Computed values

formula & system & theory & remark & adsorption energy, negative when adsorption is favourable [eV] \\
\hline
HCl on the (111) face of fluorinated bixbyite Y₂O₃ with 9.3 F/nm² & coverage 0.52 per nm², intact & RPBE-D3//r²SCAN+rVV10 & not checked against measurements; one of several forms of this termination; at best metastable, as a reacted form is lower in r2SCAN+rVV10; a bond of the surface opens & -0.32 \\